DFT results

* Ba4Zn2Sb3P in Cm: HSE06 mean distance d_avg of the 2 nearest atoms from the Sb site 2.797 Å